| Formula | Space group | Case | Theory | Density of electronic states g(E) within roughly 0.2 eV on either side of the Fermi level [states/eV per atom] |
|---|---|---|---|---|
| CuZnBi | F-43m | (110) surface, 10.9 Å film | r2SCAN+SOC | 0.292 |